DFT results

| formula | space group | case | functional | remark | result | experiment |
|---|---|---|---|---|---|---|
| Li2SrPbP2 | P-3m1 | - | hybrid DFT (HSE06) | - | photon energy at which the absorption coefficient reaches 10 μm⁻¹ 1.839 eV; reflectance (589 nm) 46.94 %; refractive index at 589 nm 5.053; imaginary refractive index (589 nm) 1.205; refractive index at 193 nm 1.306; imaginary refractive index (193 nm) 1.729 | - |
| YSbO<sub>2</sub>F<sub>2</sub> | P-4m2, No. 115 | - | DD-r2SCANH | - | photon energy at which the absorption coefficient reaches 10 μm⁻¹ 4.734 eV; reflectance (589 nm) 12.71 %; refractive index at 589 nm 2.108; imaginary refractive index (589 nm) 0.000; refractive index at 193 nm 1.808; imaginary refractive index (193 nm) 0.789 | - |
| Sr<sub>2</sub>LiNS | P4/mmm, No. 123 | lattice parameters set to LiCa<sub>2</sub>NS values | rMGGAC | doubtful: so small a gap may close between the k-points | photon energy at which the absorption coefficient reaches 10 μm⁻¹ 2.506 eV; reflectance (589 nm) 19.49 %; refractive index at 589 nm 2.546; imaginary refractive index (589 nm) 0.274; refractive index at 193 nm 2.032; imaginary refractive index (193 nm) 1.171 | - |
| TiRb<sub>2</sub>F<sub>6</sub> | Fm-3m, No. 225 | - | B3PW91 | - | photon energy at which the absorption coefficient reaches 10 μm⁻¹ 7.706 eV; reflectance (589 nm) 3.709 %; refractive index at 589 nm 1.477; imaginary refractive index (589 nm) 0.000; refractive index at 193 nm 1.649; imaginary refractive index (193 nm) 0.000 | - |
| CaHfIrAl | F-43m | - | hybrid DFT (HSE06) | - | photon energy at which the absorption coefficient reaches 10 μm⁻¹ 2.380 eV; reflectance (589 nm) 45.13 %; refractive index at 589 nm 5.094; imaginary refractive index (589 nm) 0.001; refractive index at 193 nm 1.776; imaginary refractive index (193 nm) 2.727 | - |
| α-NaAlO2 | R-3m | - | DFT (PBEsol) | - | photon energy at which the absorption coefficient reaches 10 μm⁻¹ 5.539 eV; reflectance (589 nm) 7.607 %; refractive index at 589 nm 1.762; imaginary refractive index (589 nm) 0.000; refractive index at 193 nm 1.993; imaginary refractive index (193 nm) 0.252 | NaAlO2 (Pna21): refractive index = 1.566 (at 589 nm) |
| MgCa<sub>2</sub>Se<sub>3</sub> | Immm, No. 71 | - | WC | - | photon energy at which the absorption coefficient reaches 10 μm⁻¹ 3.293 eV; reflectance (589 nm) 22.93 %; refractive index at 589 nm 2.838; imaginary refractive index (589 nm) 0.000; refractive index at 193 nm 2.036; imaginary refractive index (193 nm) 2.331 | - |
| AuLiO<sub>2</sub> | C2/m, No. 12 | - | hybrid DFT (HSE06) | - | photon energy at which the absorption coefficient reaches 10 μm⁻¹ 3.694 eV; reflectance (589 nm) 15.14 %; refractive index at 589 nm 2.274; imaginary refractive index (589 nm) 0.000; refractive index at 193 nm 1.739; imaginary refractive index (193 nm) 0.979 | - |
| Sn<sub>2</sub>SrS<sub>3</sub> | I4/mmm, No. 139 | lattice parameters set to CaSn<sub>2</sub>S<sub>3</sub> values | hybrid DFT (HSE06) | doubtful: the k-mesh, or the interpolation on it, may be too coarse | photon energy at which the absorption coefficient reaches 10 μm⁻¹ 0.986 eV | - |
| ScSeCl | F-43m, No. 216 | - | DFT (r2SCAN) | - | photon energy at which the absorption coefficient reaches 10 μm⁻¹ 2.537 eV; reflectance (589 nm) 28.54 %; refractive index at 589 nm 3.293; imaginary refractive index (589 nm) 0.056; refractive index at 193 nm 1.945; imaginary refractive index (193 nm) 0.982 | - |
| Sn<sub>2</sub>MgS<sub>2</sub>Se | I4/mmm, No. 139 | lattice parameters set to MgPb<sub>2</sub>S<sub>2</sub>Se values | MGGAC | - | photon energy at which the absorption coefficient reaches 10 μm⁻¹ 1.970 eV; reflectance (589 nm) 39.21 %; refractive index at 589 nm 4.218; imaginary refractive index (589 nm) 0.726; refractive index at 193 nm 1.671; imaginary refractive index (193 nm) 1.617 | - |
| RhLiSe<sub>2</sub> | R-3m, No. 166 | - | DFT (r2SCAN) | - | photon energy at which the absorption coefficient reaches 10 μm⁻¹ 1.315 eV; reflectance (589 nm) 42.96 %; refractive index at 589 nm 3.724; imaginary refractive index (589 nm) 1.948; refractive index at 193 nm 2.146; imaginary refractive index (193 nm) 1.777 | - |
| BeO | P4<sub>2</sub>/mnm, No. 136 | - | DFT (PBEsol) | - | photon energy at which the absorption coefficient reaches 10 μm⁻¹ 7.820 eV; reflectance (589 nm) 7.507 %; refractive index at 589 nm 1.755; imaginary refractive index (589 nm) 0.000; refractive index at 193 nm 1.952; imaginary refractive index (193 nm) 0.000 | BeO (bromellite (wurtzite type), P63mc): refractive index = 1.719 (at 589 nm) |
| KBC | P6<sub>3</sub>/mmc, No. 194 | - | hybrid DFT (HSE06) | - | photon energy at which the absorption coefficient reaches 10 μm⁻¹ 1.812 eV; reflectance (589 nm) 41.87 %; refractive index at 589 nm 3.447; imaginary refractive index (589 nm) 1.986; refractive index at 193 nm 2.042; imaginary refractive index (193 nm) 0.973 | - |
| NbNaO<sub>3</sub> | P4mm, No. 99 | - | DFT (PBEsol) | - | photon energy at which the absorption coefficient reaches 10 μm⁻¹ 3.404 eV; reflectance (589 nm) 19.75 %; refractive index at 589 nm 2.600; imaginary refractive index (589 nm) 0.000; refractive index at 193 nm 1.098; imaginary refractive index (193 nm) 0.935 | - |
| AlNaRb<sub>2</sub>Cl<sub>6</sub> | Fm-3m, No. 225 | - | DFT (LDA) | - | photon energy at which the absorption coefficient reaches 10 μm⁻¹ 6.023 eV; reflectance (589 nm) 8.948 %; refractive index at 589 nm 1.854; imaginary refractive index (589 nm) 0.000; refractive index at 193 nm 2.332; imaginary refractive index (193 nm) 0.180 | - |